rev-vdW-DF2 run on clean ruthenium (0001) surface, ordered monolayer of the alcohol C8H18O (R-OH → RO* + ½ H2, R = octyl), 3.97 molecules per nm², 1 per cell (remark: this kind of calculation missed its lab check; such changes were mostly too negative) finished: change in work function after coating (Δφ) = -1.92 eV
r2SCAN+rVV10 on rev-vdW-DF2 geometries run on bare m-HfO2(-111) surface, ordered monolayer of the alcohol C4H10O (R-OH → RO* + H*, R = butyl, H* on a surface anion), 4.58 molecules per nm², 2 per cell (remark: this kind of calculation missed its lab check; such changes were mostly too negative; protons moved, so the layer isn't quite the equation's product) finished: Φ_coated − Φ_uncoated (step in E_vac at zero band bending) = -1.52 eV
optB88-vdW on rev-vdW-DF2 geometries run on bare Mo(110), ordered monolayer of the phosphonic acid C11H23O3P (R-PO(OH)2 → RPO3H* + ½ H2, R = undec-10-enyl), 4.77 molecules per nm², 1 per cell (remark: this kind of calculation missed its lab check; such changes were mostly too negative; noisy by about 0.05 eV) finished: change in work function after coating (Δφ) = -2.35 eV
BEEF-vdW on rev-vdW-DF2 geometries run on clean copper (111) surface, ordered monolayer of the phosphonic acid C18H39O3P (R-PO(OH)2 → RPO3H* + ½ H2, R = octadecyl), 5.21 molecules per nm², 2 per cell (remark: this kind of calculation missed its lab check; such changes were mostly too negative) finished: change in work function after coating (Δφ) = -0.89 eV
BEEF-vdW on rev-vdW-DF2 geometries run on bare (111) surface of Cu2O, ordered monolayer of the carboxylic acid C5H10O2 (R-COOH → RCOO* + H*, R = butyl, H* on a surface anion), 4.84 molecules per nm², 3 per cell (remark: this kind of calculation missed its lab check; such changes were mostly too negative; a non-stoichiometric surface may be more stable; not every molecule is bonded to the surface; protons moved, so the layer isn't quite the equation's product; includes a rearrangement of the surface) finished: Φ_coated − Φ_uncoated (step in E_vac at zero band bending) = -1.07 eV
optB88-vdW on rev-vdW-DF2 geometries run on bare α-Al2O3(0001), ordered monolayer of the sulfonic acid C12H26O3S (R-SO3H → RSO3* + H*, R = dodecyl, H* on a surface anion), 3.41 molecules per nm², 2 per cell (remark: this kind of calculation missed its lab check; such changes were mostly too negative) finished: Φ_coated − Φ_uncoated (step in E_vac at zero band bending) = -0.13 eV
rev-vdW-DF2 run on TiO2 (anatase, (101) surface, no adsorbates), ordered monolayer of the carboxylic acid C13H26O2 (R-COOH → RCOO* + H*, R = dodecyl, H* on a surface anion), 5.17 molecules per nm², 2 per cell (remark: this kind of calculation missed its lab check; such changes were mostly too negative) finished: Φ_coated − Φ_uncoated (step in E_vac at zero band bending) = -1.05 eV